When Y3Mg intermetallic [Pm-3m] is calculated with HSE06 (remark: doubtful: it includes the strain energy of another functional's geometry), the E_form is 0.04 eV per atom.
When ordered ScZn0.25Cd0.75Sn [Imm2] is calculated with PBEsol, the E_form is -0.41 eV per atom.
When Ir2ZnGe (iridium zinc germanide) [Fm-3m] is calculated with SOGGA, the E_form is -0.23 eV per atom.
We ran PET-OMat-S (machine-learned potential) on GaAl6BN8 [P-4m2] and found that its E_form is -1.19 eV per atom.
We ran TPSS on TaSi (tantalum silicide) [Pnma] and found that its E_form is -0.45 eV per atom.
We ran r2SCAN+D3(BJ) on Sc2ZrN2 (scandium zirconium nitride) [R-3m] and found that its E_form is -1.75 eV per atom.
We ran PET-OMat-S+D3(BJ) (machine-learned potential) on Cu2CdSiSe4 [I-42m] and found that its E_form is -0.33 eV per atom.
When BaIrSiO6 [P312] is calculated with HSE06, the E_form is -1.87 eV per atom.
We ran HSE06 on ordered Hg0.5Zn0.5S0.5Se0.5 [P63mc] and found that its E_form is -0.58 eV per atom.
We ran PET-MAD-S 1.6 (machine-learned potential) on ordered Zr0.5Ti0.5NbSi [P4mm] and found that its E_form is -0.67 eV per atom.
When Ca2Pt3Sb [R-3m] is calculated with TM, the E_form is -0.85 eV per atom.
When In2STeSe [Cc] is calculated with PET-OMAD-S+D3(BJ) (machine-learned potential), the E_form is -0.40 eV per atom.
We ran rVV10 on HfSn2S5Se [P3m1] and found that its E_form is -0.85 eV per atom.
We ran PBEsol on Hf2Zr2CN3 [P-3m1] and found that its E_form is -1.61 eV per atom.
We ran rVV10 on HfV3S3Se5 [Pm] and found that its E_form is -0.90 eV per atom.
We ran r2SCAN+rVV10 on ZnSn2 intermetallic [Fm-3m] and found that its E_form is 0.13 eV per atom.